Computed values

gaseous CFCl3, name: trichlorofluoromethane
functional: binary-encounter-Bethe (BEB) theory on G0W0 levels//ωB97X-D3(BJ)
remark: not checked against measurements
total cross section for ionization by electron impact at 100 eV: 12.0 Å²
total cross section for ionization by electron impact at 200 eV: 9.70 Å²
total cross section for ionization by electron impact at 500 eV: 5.75 Å²
total cross section for ionization by electron impact at 1000 eV: 3.50 Å²

Si0.5Ge0.5(100), with OH on each dimer's Si and H on its Ge, on alternate sides of the row, N atom (in C8H25N4Zr; bonded to 2 C and Zr; one of 3 alike) of reacted Zr(NMe2)4 (turned into C8H25N4Zr (with H from the slab, on O)), coverage 0.82 per nm²
functional: HSE06 ΔSCF on r2SCAN+rVV10 geometries
remark: not checked against measurements; one random arrangement of the alloy; other products may be lower
N 1s binding energy shift with respect to N bound to 2 C and one Zr in gas-phase TDMAZr: -0.74 eV

triclinic Ge₄SeS₃ (space group P1̄, No. 2), As interstitial (Asᵢ), an ordered alloy
functional: r2SCAN+rVV10
remark: this charge state isn't settled
d_min(As–S), q = +1: 2.16 Å

near-surface diffusion of O away from the bulk in Co/Si-terminated CoSi(100), the most weakly bound atom of an adsorbed layer of 5.1 O atoms/nm² (4 per cell), with the others left on the surface, from its most stable site up to 2.15 Å deep to that on the surface
functional: rev-vdW-DF2
remark: not checked against measurements; rough, as the saddle is mainly a motion of other atoms; the saddle leads to a state with another adatom moved
barrier zero-point correction ΔZPE: -0.03 eV
frequency factor at 300 °C: 8.1e+12 s⁻¹

Re (space group P63/mmc), free-standing 0.48 nm diameter [10-10] nanowire, 6 atoms per repeat
functional: PBEsol on rescaled r2SCAN geometries
remark: this method missed its lab check on elements' work functions
WF: 4.29 eV

an O vacancy near the interface of Al2O3 on As-terminated In0.5Ga0.5As(001), 3.6 Å into the amorphous Al2O3 from interface 2, the lower As-terminated (001) face of In0.5Ga0.5As against Al2O3, at a site bonded to 3 Al, Fermi level at the VBM of In0.5Ga0.5As, against O2 molecules
functional: DFT-HSE06
remark: one site in one model; includes a wider rearrangement of the stack; not converged with the cell's size; not checked against measurements
defect formation energy E_f for q = 0: 6.46 eV

a-InGaO (In:Ga = 1:2), In atom (bonded to 5 O; to 6 O without the defect; 2.72 Å from the defect) at interstitial H (charge -1; as H on metal; nearest metals In at 1.8 Å, Ga at 1.9 Å, Ga at 2.6 Å, In at 2.7 Å and Ga at 3.2 Å)
functional: DFT-r2SCAN
remark: such values missed their lab check, which had only other elements; a learned potential made the glass; usually not the lowest form at this charge
¹¹⁵In quadrupolar coupling constant C_Q: 261 MHz
quadrupole asymmetry parameter η: 0.60

amorphous SiO₂ with a free OH density of 1.4 nm⁻², etch step (*O)2SiF2 + Cl2(g) → (*O)SiClF2 + *OCl (Cl2 breaking the Si-O back bond; once the site has reacted with 1 HF), at the Si that starts bonded to F at 1.58, F at 1.58, O at 1.59 and O at 1.61 Å, whose 1.61 Å bond breaks, 1.45 nm² cell
functional: r2SCAN+rVV10
remark: one patch of a glass that a learned potential made; one site of one small amorphous model; other bonds change too; the surface is metastable, as it has a lower form
change in outward dipole moment per cell from the initial surface to the transition state: -0.01 e Å
outward dipole moment of the cell with the products adsorbed, relative to the unreacted surface: -0.17 e Å

Al vacancy near the SiO₂/polar-Al₀.₂₅Ga₀.₇₅N interfaces, 5.9 Å into the Al0.25Ga0.75N from interface 1, the metal face, (0001), of Al0.25Ga0.75N against SiO2, at a site bonded to 4 N
functional: HISS
remark: one site in one model; a broken-symmetry spin state; the same calculation in HSE06 missed its lab check
thermodynamic charge-state transition energy (0/-1) from the valence band top of Al₀.₂₅Ga₀.₇₅N: 1.51 eV

amorphous In-Ga-Zn oxide (In:Ga:Zn = 2:1:1), O atom (neighbours Ga at 1.84 Å (which has 4 O), Ga at 1.90 Å (4 O), In at 2.14 Å (5 O); 2.1 Å from the defect) at an O vacancy (charge +2; the missing O was bonded to 1 In, 2 Ga and 1 Zn; nearest metals In at 1.9 Å, Ga at 2.2 Å, Zn at 2.2 Å, Ga at 2.3 Å and Zn at 2.9 Å), 1 eV broadening, energy scale calibrated to ZnO's measured peak
functional: LAK with a full core hole on r2SCAN geometries
remark: such values missed their lab check; a learned potential made the glass
O K-edge onset energy (σ = 0.25 Mb): 531.72 eV
center of mass of the O K-edge XAS spectrum between 528 and 548 eV: 538.73 eV
X-ray absorption peak energy Ep (O K edge, 1st of 4 peaks): 534.5 eV
energy of the 2nd of 4 peaks in the O K-edge XANES: 537.4 eV
O K-edge XANES peak position (peak 3 of 4): 539.2 eV
4th peak energy in O K-XANES (of 4 peaks): 542.7 eV

amorphous In-Ga-Zn oxide (In:Ga:Zn = 4:1:1), Zn atom (bonded to 4 O; 2.54 Å from the defect) at an O vacancy with one H 3.6 Å away (charge -1; as H on metal; the missing O was bonded to 2 In, 1 Ga and 1 Zn; the metals nearest to the vacant site are Zn at 1.8 Å, In at 1.8 Å, Zn at 2.5 Å, In at 2.7 Å and In at 3.5 Å)
functional: DFT-r2SCAN
remark: such values missed their lab check; a learned potential made the glass; it may ionize in a larger cell; metals trap two of the electrons, and in HSE06 such forms are almost never as stable as charge +1
zinc-67 quadrupolar coupling C_Q: 43.8 MHz
quadrupole asymmetry parameter η: 0.68

cubic Cu (copper) (space group Fm3̄m, No. 225), brittle cleavage along a (111) sheet of Al solutes occupying Cu lattice sites, 2.01 Al per nm² or 1 per 9 primitive cells of the plane, neutral cell, cut between atomic planes 2.06 Å apart
functional: DFT-r2SCAN
remark: not checked against measurements
change in unrelaxed cleavage energy per Al atom with respect to the pristine crystal: -0.17 eV
peak tensile stress in unrelaxed cleavage: 22.0 GPa
relative change in cohesive strength (peak traction) vs. the pure crystal: -0.8 %

Ta-doped Σ5 (210)[001] symmetric tilt grain boundary of bcc W, one solute atom per 0.90 nm²
functional: DFT-r2SCAN
remark: not checked against measurements
FS segregation energy with the solute staying at the site exposed by cleavage, substitutional site in bulk W as zero (negative = bound): -0.25 eV

outward diffusion of P at the Si-terminated tetragonal MoSi2(112) surface, 1.2 P atoms/nm², from its most stable site up to 2.15 Å deep to that on the surface
functional: BEEF-vdW + harmonic transition-state theory on rescaled rev-vdW-DF2 geometries and vibrations
remark: not checked against measurements; a host atom moved far off its site; metastable, as a structure with a displaced host atom lies over 1 eV lower; the saddle leads to a state with a displaced host atom
base-10 logarithm of the rate constant in s⁻¹ at 200 °C: 12.4
base-10 logarithm of the rate constant in s⁻¹ at 300 °C: 12.5
base-10 logarithm of the rate constant in s⁻¹ at 400 °C: 12.6

Al3Hf (space group I4/mmm), free-standing 0.77 nm diameter [001] nanowire, D022 structure, 24 atoms per repeat, as Al18Hf6, 300 K, current along the wire
functional: PBEsol on rescaled r2SCAN geometries
remark: not checked against measurements; partly reconstructed from the ideal cut; functionals differ widely on its moments; its moments gain little, and may vanish with more k-points; very sensitive to the Fermi level
ballistic conductance for a Fermi level shift of -0.2 eV: 1.95 G₀
ballistic conductance for a Fermi level shift of -0.1 eV: 2.08 G₀
ballistic conductance for a Fermi level shift of +0.1 eV: 1.31 G₀
ballistic conductance for a Fermi level shift of +0.2 eV: 1.36 G₀

an α-In2Se3-type monolayer of GaInSe2Te (Se-Ga-Te-In-Se from the bottom), relaxed from a polar start, fourfold metal below and sixfold above
functional: DFT-PBEsol
remark: not checked against measurements; rough, as the gap is nearly or fully closed
thickness measured from the bottom atomic plane to the top atomic plane: 6.83 Å
middle-anion height above the mean metal plane: 0.324 Å
out-of-plane polarization P_2D (positive upward): -8.65 pC/m
ΔV (vacuum above minus vacuum below): -0.976 V

bare TiO₂ anatase (101) surface, N atom (in C2H6N; bonded to 2 C, and to Ti of the surface; one of 2 alike) of the adsorbed product of the step Hf(NMe2)3* → Hf(NMe2)2* + NMe2* (earlier: Hf(NMe2)4 dissociates at its bond to NMe2), coverage 0.86 per nm²
functional: r2SCAN on r2SCAN+rVV10 geometries
remark: the product may have lower forms
net Bader charge of the nitrogen atom in the ground state: -1.24 e
final-state Bader charge of N, including the core-hole charge: -1.18 e
increase in the adsorbate's Bader electron population with the core hole (an overestimate of the charge transfer): 0.37
full span of initial-state N 1s XPS shifts within the set of like atoms (highest − lowest): 0.14 eV

(111)-oriented CdF₂ surface, reaction CdI* + F* + HI(g) → CdI2* + HF(g) at a top Cd atom (originally bonded to 7 F), 1.50 nm² cell
functional: rev-vdW-DF2//r2SCAN+rVV10
remark: not checked against measurements; a state may be metastable
ΔE_rxn for the ligand-uptake step: -1.03 eV

H₂(ads) → 2 H(ads) on acac-covered Mo(110) (2.3 ligands nm⁻²), 1.75 nm² cell, acac: acetylacetonate
functional: rev-vdW-DF2
remark: the layer has a lower arrangement that the search missed
d(H–H) at the saddle point for the bond being cleaved: 1.13 Å
imaginary frequency of the transition state (magnitude, rigid slab): 924 cm^-1
net charge on the adsorbate at the saddle point (Bader partitioning): -0.36 e
E_ZPE(TS) − E_ZPE(IS): -0.08 eV

the aqueous cleavage of the Al-N bond of Al(NH2)2(NH3)-NHAl(NH2)2(NH3) (a cluster model of AlN) by HCl, 3 further explicit waters, etchant at 1 mol/L, its parts already together, direct path with no adduct
functional: r2SCAN-D4/SMD//B3LYP-D4
remark: this method missed its lab check; the metal has fewer neighbors than in many solids, so may react far more easily than its film; the metal may hold too few waters; ωB97M-V's barriers on metals are below measured ones; forms with a further bridge, which can be much lower, were left out
Δ‡G at 25 °C (greatest increase from the reactants or any preceding local minimum): 103.7 kJ mol⁻¹
log₁₀(k_TST/s⁻¹) per bond (25 °C, [preassociated etchant] = 1 M): -5.4

CH₂CHCHC(ads) → CHCHCHC(ads) + H(ads) on the Ir(100) surface
functional: harmonic transition-state theory on optB88-vdW//rev-vdW-DF2
remark: the same calculation in rev-vdW-DF2 missed its lab check on barriers
lg(k_fwd/s⁻¹) at 200 °C: 10.5
lg(k_fwd/s⁻¹) at 300 °C: 10.9
lg(k_fwd/s⁻¹) at 400 °C: 11.2
log10(k_rev/s⁻¹) at 300 °C, per site at unit coverages: 7.2

cubic Y2O3 (space group Ia-3), Ca on Y's site next to Zr on Y's site, charge 0, on the Y site with 6 O at 2.28 Å and the Y site with 6 O at 2.25 to 2.33 Å, atom: Zr with 6 O at 2.06 to 2.23 Å, part of the defect
functional: HSE06 ΔSCF on r2SCAN geometries
remark: such values missed their lab check, which had only other elements
Zr 3d core-level shift with respect to Zr_Y in the +1 charge state: -0.37 eV

4H-silicon carbide, Mg–Si complex (Mg_Si–Si_C), on the quasi-cubic site of C and the quasi-cubic site of Si, net spin 1 μB at charge -1 and 0 μB at charge -2
functional: DFT-r2SCAN
remark: the pair isn't bound at some charges; such values missed their lab check
0 K emission peak width (FWHM) for capture of a VBM hole by the -2 charge state: 0.35 eV

Cd-doped InAlP₂ (P-4m2, 1.4×10²¹ cm⁻³, 12.5% of In sites substituted), ordered alloy, periodic array of neutral dopants, at the undoped r2SCAN lattice
functional: DFT-r2SCAN
remark: not checked against measurements
average linear lattice strain if the cell were allowed to relax: -0.040 %
relative c-axis expansion expected on cell optimization: 0.540 %
relative linear expansion perpendicular to c expected on cell optimization: -0.331 %
linear lattice strain per unit dopant concentration: -0.30 Å³
calculated band gap change due to dopant-induced lattice strain alone: -0.032 eV

hexagonal lanthanum oxide (space group P3̄m1, No. 164), Ni dopant on a La site (Ni_La), net spin 2 μB at charge -1 and 1 μB at charge -2, in a metastable form at charge -1
functional: DD-r2SCAN + one-dimensional multiphonon theory with HSE06 coupling
remark: it has rearranged away from the named sites; such values missed their lab check badly, and real capture can be far faster
σn(T = 300 K) for direct multiphonon capture of an electron at a defect of charge -1: 3.9e-18 cm²

SiO₂/Si₃N₄ interface, added O atom (bonded to 2 Si at 1.62 Å with an angle of 150°; 2.4 Å into the amorphous Si3N4 from the interface) at interstitial O (charge 0; 2.4 Å into the amorphous Si3N4 from the interface) in a stack
functional: r2SCAN ΔSCF on HSE06 geometries
remark: atoms' shifts narrowly missed their lab check; one small model of the interface; atoms move off their sites; includes this model's interface dipole
ΔEB(O 1s) referenced to the average line position inside the a-SiO₂ layer without the defect: -0.72 eV

Ru(C2H5)Cp(CO)2_ads → Ru(CH3CH)Cp(CO)2_ads + H_ads on Ru(0001) precovered with 7.5 nm⁻² CO, 1.59 nm² cell
functional: harmonic transition-state theory on optB88-vdW//rev-vdW-DF2
remark: the same calculation in rev-vdW-DF2 missed its lab check on clean surfaces' barriers; may be too fast, as any rise to the separated fragments isn't counted
lg(k_fwd/s⁻¹) at 200 °C: 8.8
lg(k_fwd/s⁻¹) at 300 °C: 9.5
lg(k_fwd/s⁻¹) at 400 °C: 10.0
log10(sr) at 300 °C, with sr the reactive sticking coefficient without blocking by the layer: 0.0

AlN (aluminum nitride), Os dopant on an Al site (Os_Al), charge -2, spin 3/2, about C3v symmetry, nucleus: Al with 4 N at 1.87 to 1.90 Å, 5.22 Å from the atom with the most spin, mean of 6 alike
functional: PBEsol on HSE06 geometries
remark: the isotropic part lacks core polarization
²⁷Al isotropic hyperfine coupling constant: 3.81 MHz
²⁷Al anisotropic hyperfine constant b (A∥ = a + 2b): 0.29 MHz

beta-gallium oxide (space group C2/m, No. 12), Hg dopant on a Ga site (Hg_Ga), charge -1, on the Ga site with 6 O at 1.94 to 2.07 Å, atom: Ga with 6 O at 1.90 to 2.06 Å, 3.1 Å from the defect
functional: PBEsol ΔSCF on r2SCAN geometries
remark: such values missed their lab check, which had only other elements
ΔEB(Ga 2p) relative to the same site in the perfect lattice: -0.50 eV
Ga 2p XPS chemical shift vs. the mean of all gallium sites in the defect-free crystal: -0.56 eV

h-boron nitride, Mg dopant on a B site (Mg_B), at the measured lattice, charge 0, spin 1/2, about C1 symmetry, nucleus: B with 3 N at 1.39 to 1.47 Å, 3.02 Å from the atom with the most spin
functional: PBEsol on HSE06 geometries
isotropic ¹¹B hyperfine coupling constant: -4.84 MHz
dipolar hyperfine coupling T of ¹¹B (A∥ = a_iso + 2T): 1.34 MHz
¹¹B quadrupolar coupling constant CQ: 3.51 MHz
net spin within the atom's Voronoi cell: 0.003 electrons

orthorhombic Ni₂Si (dinickel silicide) (space group Pnma, No. 62), Ru impurity, rich limits set by the pure elements or spontaneous vacancies, ignoring other compounds
functional: optB86b-vdW on r2SCAN geometries
remark: not checked against measurements
Q_int (equilibrium, Ni-rich, from the most stable site): 4.62 eV
Q_int (equilibrium, Si-rich, from the most stable site): 5.43 eV

gas-phase dissociative electron attachment e⁻ + Zr(NMe2)3(O2CH) → Zr(NMe2)2(O2CH)⁻ + NMe2
functional: ωB97M-V//ωB97X-D3(BJ)
remark: not checked against measurements
thermochemical threshold at 0 K: 3.54 eV